Simulation summary

Formula  System  Method  Remark  O-for-Si substitutional energy with μ(O) = E(H2O, gas) − E(H2, gas) and μ(Si) = E(solid Si) per atom [eV]
O in place of one Si atom 4.5 Å below the Si-terminated hexagonal MoSi2(10-11) surface  oxygen relaxes away from the ideal site  rev-vdW-DF2  this method missed its lab check on pure metals  2.92